Computed values

tetragonal Rb2MoI4Br2 (I4/mmm) was studied in HSE06, where its maximum atom-resolved spin moment equals 1.913 μB.
orthorhombic Cu2SnTe3 (Imm2) (+1.6% biaxial (001) strain at constant perpendicular cell length) was studied in r2SCAN (remark: without LO-TO splitting), where its top zone-centre optical mode equals 176 cm-1.
hexagonal ZnTiO3 (+1.5% uniaxial strain parallel to [0001]) was studied in PBEsol, where its static εr equals 26.6. When unstrained ZnTiO3 (R-3) is measured, the static permittivity is 19 (microwave dielectric resonator).
Within r2SCAN, orthorhombic CoAu5 (Cmmm) (remark: not the ground state; without LO-TO splitting) is found to have a top zone-centre optical mode of 157 cm-1.
monoclinic Y2Ge2O7 (C2/m) (biaxially strained by -1% in the (001) plane) was studied in HSE06 (remark: doubtful: two programs disagree under PBEsol), where its lowest optical-branch frequency at the BZ center (negative for an imaginary mode) equals 62.27 cm-1.
Within r2SCAN, monoclinic KH2N (P21/m) is found to have a ΔEf of -0.42 eV atom⁻¹. When it is measured, the formation enthalpy is -128.9 kJ/mol, or -0.334 eV/atom (single crystal, 298 K).
Within PBEsol, IrSb (P63/mmc) is found to have an average DOS within approximately ±0.2 eV of the Fermi level of 0.475 states/eV per atom, a mean Fermi speed of 7.740 10⁵ m/s, a Voigt–Reuss–Hill shear modulus of 65.81 GPa, a VRH Young's modulus of 176.1 GPa, an elastic stiffness c11 of 246.0 GPa and an elastic stiffness c12 of 158.3 GPa.
Within PBEsol, orthorhombic CuVO3 (Cmcm) is found to have an average DOS within approximately ±0.2 eV of the Fermi level of 0.296 states/eV per atom.
Within PET-OMat-S (machine-learned potential), orthorhombic ordered In0.5Al0.5BP2 (Pmm2) is found to have a ΔEf of -0.10 eV atom⁻¹.
Within PBEsol, tetragonal ZnHfSb (P4/nmm) is found to have an average DOS within approximately ±0.4 eV of the Fermi level of 0.376 states/eV per atom and a maximum zone-centre phonon frequency ω_max of the modelled cell of 190.2 cm-1.
rhombohedral BaAg4As2 (R-3m) was studied in PET-OMat-S (machine-learned potential), where its cell volume per atom equals 22.6 Å³ per atom.
Within LC-ωPBE, rhombohedral CaMnSi2O6 (R-3) (-3% uniaxial strain parallel to [11-20]) (remark: without LO-TO splitting) is found to have a top zone-centre optical mode of 1118 cm-1.